compound  symmetry  case  method  theoretical electronic band gap [eV]  experiment
tetragonal Mg$_2$NiH$_4$ (magnesium nickel hydride)  I-42m  -  DD-r2SCANH  1.01  Mg2NiH4 (low-temperature monoclinic, C2/c): band gap = 1.68 eV (powder, resistivity and reflection)
MoCoNi  Pnma  -  PBEsol  0.00  -
orthorhombic Ir$_2$Se$_2$BrCl  Pmm2  -  HSE06  0.69  -
tetragonal BiNi$_9$TeS$_8$  P4/mmm  -  r2SCAN  0.00  -
tetragonal NbBr$_4$F  I-4  start: r²SCAN  GW (G0W0 from r2SCAN)  3.57  -
monoclinic LiAgTe$_2$F$_{10}$  C2  -  DD-r2SCANH with spin-orbit coupling  8.14  -
tetragonal Ca$_2$MgSnS$_4$  P4/mmm  -  HSE06  0.00  -
rock-salt magnesium sulphide  Fm-3m  -  r2SCAN  3.46  -
rhombohedral Li$_4$Mg$_3$O$_5$  R-3m  -  DD-r2SCANH  8.66  -
cubic Cs$_2$PbCuCl$_6$  Fm-3m  -  r2SCAN+rVV10  0.00  -
monoclinic KHgBO$_3$  P2$_1$/m  -  HSE06  3.31  -
Co3Fe9O16  P-4m2  -  r2SCAN+U  0.28  -
tetragonal NaAlTe$_2$  I4/mcm  -  HSE06  2.06  -
NaTaCl6  R-3  -  PBE  2.90  -
wurtz-stannite Li$_2$CdSnS$_4$  -  -  HSEsol  3.05  band gap = 3.26 eV (orthorhombic)
rhombohedral Pb$_2$PdTeO$_6$  R-3  -  r2SCAN  0.74  -
benitoite-type KZnP$_3$O$_9$  -  -  r2SCAN0  7.95  -
monoclinic Rb$_7$Br$_9$  P2/m  -  r2SCAN  2.72  -
triclinic Be$_2$(H$_2$PO$_2$)$_3$(OH)  P1  -  PBE  5.49  -
TlBiSe2  R-3m  -  r2SCAN+rVV10  0.34  -
hexagonal NaBaPdH$_3$  P6$_3$/mmc  -  DD-r2SCANH with spin-orbit coupling  2.88  -
orthorhombic Sr$_2$PdO$_3$  Immm  -  G0W0 with spin-orbit coupling  2.16  -
Cs₂ThF₆ (cesium thorium fluoride)  No. 225  -  r2SCAN  7.20  -
K2NaCrF6  Fm-3m  -  HSE06  5.99  -
Lu2ScAu2  P-3m1  -  r2SCAN  0.00  -
orthorhombic RaCuO$_2$  Cmcm  -  r2SCAN  1.20  -
Sr₂TiReO₆ (strontium titanium rhenium oxide)  No. 123  -  HSE06  2.38  -
tetragonal MgBe$_3$C$_2$  P4/nmm  -  r2SCAN+rVV10  1.51  -
monoclinic SrSiS$_3$  P2$_1$/c  -  HSE06  4.16  -
KNa2CuO2  I4mm  -  HSE06  3.28  -
orthorhombic B$_3$O$_4$F  Ama2  -  r2SCAN  9.14  -
tetragonal RaF$_2$ (radium fluoride)  P4/nmm  -  r2SCAN  6.68  -